Computed values

ordered Mg0.8Zn0.2Se (Cmc2_1) by DFT (r2SCAN) => magnetic moment 0.00 μB per atom
Hf-Rh-Pd compound HfRhPd4 (Cmmm) by DFT (r2SCAN) (remark: the magnetic order is undecided) => magnetic moment 0.00 μB per atom
TiCr2Po4 (C2/m) by DFT (r2SCAN) => magnetic moment 1.14 μB per atom
antiperovskite La3InO by r2SCAN+rVV10 => magnetic moment 0.00 μB per atom
wurtzite magnesium sulphide (P6_3mc) by r2SCAN+rVV10 => magnetic moment 0.00 μB per atom
CaMnSiO4 (Pnma) by r2SCAN+U => magnetic moment 0.00 μB per atom
Cs2Ce2Te5 (Cmce) by r2SCAN+rVV10 => magnetic moment 0.00 μB per atom
Ca-Ga compound CaGa (Cmcm) by optB86b-vdW => magnetic moment 0.00 μB per atom
sodium phosphide NaP2 (C2/m) by DFT (r2SCAN) => magnetic moment 0.00 μB per atom
half-Heusler ScNiSb by DFT (r2SCAN) => magnetic moment 0.00 μB per atom
YAgPb (P-62m) by DFT (r2SCAN) => magnetic moment 0.00 μB per atom
iron tantalum sulfide FeTa3S6 (P6_322) by r2SCAN+rVV10 => magnetic moment 0.00 μB per atom